When MgHfPtZn (space group P-42m) is calculated with DFT (PBEsol), the mean atomic volume is 16.7 Å³/atom.
When Ge6Se5Te (space group C2/m) is calculated with r2SCANh, the calculated energy gap is 0.47 eV.
When CoRh6Pd (space group P4/mmm) is calculated with PET-OMat-S (machine-learned potential), the GH is 111.3 GPa, the VRH-averaged elastic modulus E is 284.7 GPa, the maximum zone-centre vibrational frequency of the computational cell is 223.0 cm-1, the Poisson's ratio from the Hill-averaged bulk and shear moduli is 0.279, the polycrystalline P-wave velocity is 5.563 km s⁻¹ and the transverse sound velocity vt of the polycrystalline aggregate is 3.083 km s⁻¹.
We ran r2SCAN meta-GGA on Si5Se6 (space group C2/m) and found that its mean atomic volume is 20.9 Å³/atom.
We ran r2SCAN meta-GGA on NaCaAs (space group F-43m) (remark: doubtful) and found that its effective mass of electrons is 0.61 m_e.
We ran HSE06 hybrid DFT on Ba2AsBr (space group R-3m) and found that its mean atomic volume is 39.0 Å³/atom.
When InAl2AsSb2 (space group Cm) is calculated with LAK (remark: doubtful: it includes the strain energy of another functional's geometry), the ΔEf is -0.32 eV atom⁻¹.
When ordered Na0.5Li0.5NbTe2 (space group P-3m1) (at the lattice parameters of NaLiNb2Se4) is calculated with DD-r2SCANH, the calculated lowest direct bandgap is 1.623 eV.